First-principles data

## Y5Zr3N8 in R-3m, neutral N vacancy (next to 3 Y and 3 Zr), 32-atom cell, from the pure elements
PET-OMat-S (machine-learned potential) results
energy of formation: 4.1 eV

## FePd3Cu in #63, (100) surface plane, film thickness 7.8 Å
HSE06 results
work function φ: 4.7 eV